Simulation summary

Task: estimate the LDA result for Nb2S3Se (space group P3m1, #156) ((0001)-plane biaxial strain: +1%).
Answer: near-Fermi-level density of states (DOS, window half-width ≈ 0.2 eV) 0.902 states/eV per atom

Q: What does PBEsol give for NbMo2GeSi5 (space group Cm, #8)?
A: The near-Fermi-level density of states (DOS, window half-width ≈ 0.2 eV) is 0.312 states/eV per atom.

Task: estimate the AM05 result for L12 NbCo3 (space group Pm-3m) (-3% biaxial strain in the (001) plane).
Answer: near-Fermi-level density of states (DOS, window half-width ≈ 0.2 eV) 1.053 states/eV per atom, Fermi velocity averaged over the Fermi surface 2.598 10⁵ m/s, ΔE vs. the undeformed cell 27.38 meV per atom and mean in-plane stress (negative in compression) -13.70 GPa

Q: What does optB88-vdW give for a 2D sheet of vanadium(IV) selenide (-1% uniaxial strain along the shortest lattice vector) (remark: not the ground state; doubtful)?
A: The near-Fermi-level density of states (DOS, window half-width ≈ 0.2 eV) is 0.710 states/eV per atom, the spin polarization ratio near the Fermi energy is -13.77 % and the max. atomic spin moment ms is 0.305 μ_B.

Task: estimate the LDA result for In2GaAs2Sb (space group P3m1, #156).
Answer: near-Fermi-level density of states (DOS, window half-width ≈ 0.2 eV) 0.065 states/eV per atom

Q: What does AM05 give for D019 MoCo3 (space group P63/mmc)?
A: The near-Fermi-level density of states (DOS, window half-width ≈ 0.2 eV) is 0.830 states/eV per atom, the spin polarization ratio near the Fermi energy is -8.46 % and the max. atomic spin moment ms is 0.344 μ_B.

Q: What does PBEsol give for BeFeNi2 (space group P4/mmm) (+1.5% biaxial strain in the (001) plane)?
A: The near-Fermi-level density of states (DOS, window half-width ≈ 0.2 eV) is 0.557 states/eV per atom, the spin polarization ratio near the Fermi energy is -21.78 % and the max. atomic spin moment ms is 2.651 μ_B.

Task: estimate the MS2 result for a 2D sheet of WNI (using the WNBr cell parameters).
Answer: near-Fermi-level density of states (DOS, window half-width ≈ 0.2 eV) 0.432 states/eV per atom